{"formula": "tetragonal Be1 Te4 Zn3", "sg": "No. 121", "case": "under biaxial strain of -2% in the (001) plane", "xc": "OFR2", "volume [Å³ per atom]": 25.8}
{"formula": "hexagonal Cu2 Na2 Se1 Te1", "sg": "No. 187", "xc": "HSE06", "volume [Å³ per atom]": 22.4}